| Compound | Symmetry | Case | Method | Remark | Result |
|---|---|---|---|---|---|
| RuCo3 (11-20) | #187 | t_film = 7.7 Å | PBEsol+DMFT | - | largest screened d-shell local moment in the paramagnetic phase 1.440 μB; max. instantaneous d moment 1.818 μB; ratio of the quasiparticle effective mass to the band mass 2.764 |
| HfCrP (10-10) | #189 | t_film = 17.0 Å | PBEsol+DMFT | - | largest screened d-shell local moment in the paramagnetic phase 2.359 μB; max. instantaneous d moment 2.936 μB |
| Fe3Si4 | C2/m | (010) surface, 3.6 Å film | PBEsol+DMFT | - | largest screened d-shell local moment in the paramagnetic phase 1.708 μB; max. instantaneous d moment 2.244 μB; ratio of the quasiparticle effective mass to the band mass 4.027 |
| Fe3Co5Ni2 | #8 | Mn_Fe (site 1 of 3), site fraction 1/9 | PBEsol+DMFT | - | largest screened d-shell local moment in the paramagnetic phase 1.442 μB; max. instantaneous d moment 2.511 μB |
| LuTi7Co8 | #227 | two widely spaced dopants | PBEsol+DMFT | - | largest screened d-shell local moment in the paramagnetic phase 0.547 μB; max. instantaneous d moment 1.622 μB |
| FeCoAl2 | #123 | Ga_Co, site fraction 1/8 | PBEsol+DMFT | - | largest screened d-shell local moment in the paramagnetic phase 0.355 μB; max. instantaneous d moment 1.653 μB |
| CaIrO3-type MnGeO3 | - | - | PBEsol+DMFT | not the ground state | largest screened d-shell local moment in the paramagnetic phase 4.852 μB; max. instantaneous d moment 4.867 μB |
| Mg2VO3 | #71 | - | PBEsol+DMFT | - | largest screened d-shell local moment in the paramagnetic phase 2.905 μB; max. instantaneous d moment 2.982 μB |
| RuCu3O6 | #148 | Mn_Ru (site 1 of 2), site fraction 1/4 | PBEsol+DMFT | - | largest screened d-shell local moment in the paramagnetic phase 2.841 μB; max. instantaneous d moment 3.082 μB |
| Fe2Ru3CoAl6 | Amm2 | - | PBEsol+DMFT | - | largest screened d-shell local moment in the paramagnetic phase 1.651 μB; max. instantaneous d moment 2.152 μB; ratio of the quasiparticle effective mass to the band mass 2.335 |
| NiB4O7 | #63 | - | PBEsol+DMFT | - | largest screened d-shell local moment in the paramagnetic phase 1.878 μB; max. instantaneous d moment 1.909 μB |
| La2Ni3AlGe4 | #115 | - | PBEsol+DMFT | - | largest screened d-shell local moment in the paramagnetic phase 0.057 μB; max. instantaneous d moment 1.005 μB |
| Rb2VAs2 | #72 | Ta_V, site fraction 1/6 | PBEsol+DMFT | - | largest screened d-shell local moment in the paramagnetic phase 1.901 μB; max. instantaneous d moment 2.447 μB |
| SrLa3Ti4O12 | #25 | N_O (site 2 of 6), site fraction 1/24 | PBEsol+DMFT | - | largest screened d-shell local moment in the paramagnetic phase 0.414 μB; max. instantaneous d moment 1.345 μB |
| Sr2ZrMnO6 | #225 | F_O, site fraction 1/24 | PBEsol+DMFT | not the ground state | largest screened d-shell local moment in the paramagnetic phase 3.852 μB; max. instantaneous d moment 3.948 μB |
| Zr3FeN | Cmcm | Al substituting for Fe, 1 in 6 | PBEsol+DMFT | - | largest screened d-shell local moment in the paramagnetic phase 0.418 μB; max. instantaneous d moment 1.868 μB |